As4BeGe2Mg in I-4, #82
functional: r2SCAN meta-GGA
crystallographic density Dx: 4.473 g/cm³
average nearest-neighbor distance ⟨dNN⟩: 2.369 Å
lattice parameter along the a axis: 5.636 Å
c-axis length: 11.18 Å
average distance from the Ge site to its 4 nearest neighbors: 2.449 Å

Ba3InO5 in I4/mcm, #140
functional: r2SCAN meta-GGA
crystallographic density Dx: 6.135 g/cm³
average nearest-neighbor distance ⟨dNN⟩: 2.341 Å
lattice parameter along the a axis: 7.256 Å
c-axis length: 12.48 Å
average bond length from In to its 4 closest atoms: 2.043 Å

CaO2Sr in P4/mmm, #123, 1/1 superlattice
functional: r2SCAN meta-GGA
crystallographic density Dx: 4.223 g/cm³
average nearest-neighbor distance ⟨dNN⟩: 2.502 Å
lattice parameter along the a axis: 3.542 Å
c-axis length: 5.005 Å
average bond length from Sr to its 6 closest atoms: 2.504 Å
average bond length from Ca to its 6 closest atoms: 2.504 Å

Au2LiZn4 in R-3m
functional: r2SCAN meta-GGA
crystallographic density Dx: 9.799 g/cm³
average nearest-neighbor distance ⟨dNN⟩: 2.582 Å
lattice parameter along the a axis: 4.350 Å
c-axis length: 20.55 Å
average distance from the Li site to its 14 nearest neighbors: 2.834 Å

F6FeLi in R-3, #148
functional: HSE06 hybrid DFT
crystallographic density Dx: 2.978 g/cm³
average nearest-neighbor distance ⟨dNN⟩: 1.780 Å
lattice parameter along the a axis: 5.103 Å
c-axis length: 13.11 Å
average distance from the Fe site to its 6 nearest neighbors: 1.740 Å

BePSb3Si2Zn in P1, #1
functional: GGA-PBEsol
crystallographic density Dx: 4.697 g/cm³
average nearest-neighbor distance ⟨dNN⟩: 2.328 Å
lattice parameter along the a axis: 5.713 Å
b-axis lattice constant: 5.742 Å
c-axis length: 6.939 Å
average bond length from P to its 4 closest atoms: 2.275 Å

TiAgCu in I4mm
functional: r2SCAN meta-GGA
crystallographic density Dx: 8.061 g/cm³
average nearest-neighbor distance ⟨dNN⟩: 2.665 Å
lattice parameter along the a axis: 3.243 Å
c-axis length: 8.589 Å
average distance from the Ti site to its 10 nearest neighbors: 2.741 Å

IrRu2W in P4/mmm, #123
functional: r2SCAN meta-GGA
crystallographic density Dx: 16.91 g/cm³
average nearest-neighbor distance ⟨dNN⟩: 2.716 Å
lattice parameter along the a axis: 3.847 Å
c-axis length: 3.836 Å
average distance from the Ir site to its 12 nearest neighbors: 2.718 Å